DFT results

r2SCAN ΔSCF run on reduced-density amorphous InGaZnO4 (ρ = 4.75 g cm⁻³), metal with a share of the trapped electrons at an O vacancy holding one H (charge -1; with two electrons trapped on metals) (remark: not checked against measurements; a learned potential made the glass; some sites may ionize in a larger cell; most sites are probably less stable than at charge +1) finished: scatter (1σ) of the core-level Zn 2p binding-energy shift (over 4 sites where that is Zn) = 0.53 eV
HSE06 ΔSCF on r2SCAN geometries run on amorphous phase of In-Ga-Zn-O with 5:1:6 cation stoichiometry, nearest metal to an H on metal at an O vacancy holding one H (charge -1; with two electrons trapped on metals) (remark: not checked against measurements; a learned potential made the glass; most sites may ionize in a larger cell; some sites include a lasting rearrangement of the glass; most sites are probably less stable than at charge +1) finished: scatter (1σ) of the core-level Zn 2p binding-energy shift (over 4 sites where that is Zn) = 0.17 eV
LAK ΔSCF on r2SCAN geometries run on amorphous In-Ga-Zn oxide (In:Ga:Zn = 3:1:1), random atom, defect-free (remark: not checked against measurements; a learned potential made the glass) finished: scatter (1σ) of the core-level Zn 2p binding-energy shift (over 8 sites) = 0.13 eV
r2SCAN ΔSCF run on amorphous phase of In-Ga-Zn-O with 4:1:1 cation stoichiometry, random atom, free of defects (remark: not checked against measurements; a learned potential made the glass) finished: scatter (1σ) of the core-level Zn 2p binding-energy shift (over 8 sites) = 0.22 eV, core-level Zn 2p binding-energy shift (relative to its element's mean in the defect-free film, mean over the 5 sites where it's bonded to 4 O) = 0.02 eV, core-level Zn 2p binding-energy shift (relative to its element's mean in the defect-free film, mean over the 3 sites where it's bonded to 5 O) = -0.11 eV
HSE06 ΔSCF on r2SCAN geometries run on amorphous Ga-Zn oxide (Ga:Zn = 1:5), metal with a share of the trapped electrons at interstitial H (charge -1; with two electrons trapped on metals) (remark: not checked against measurements; a learned potential made the glass; some sites may ionize in a larger cell; most sites include a lasting rearrangement of the glass; most sites are probably less stable than at charge +1) finished: scatter (1σ) of the core-level Zn 2p binding-energy shift (over 12 sites where that is Zn) = 0.34 eV
r2SCAN ΔSCF run on amorphous phase of In-Ga-Zn-O with 5:1:3 cation stoichiometry, metal atom (of those within 4 Å) whose 1s level changes most at interstitial H (charge +1) (remark: not checked against measurements; a learned potential made the glass; some sites aren't minima in HSE06; some sites include a lasting rearrangement of the glass) finished: scatter (1σ) of the core-level Zn 2p binding-energy shift (over 6 sites where that is Zn) = 0.17 eV
r2SCAN ΔSCF run on amorphous In-Ga-Zn oxide (In:Ga:Zn = 2:1:3), metal atom (of those within 4 Å) whose 1s level changes most at an O vacancy (charge +2) (remark: not checked against measurements; a learned potential made the glass; some sites include a lasting rearrangement of the glass) finished: scatter (1σ) of the core-level Zn 2p binding-energy shift (over 4 sites where that is Zn) = 0.43 eV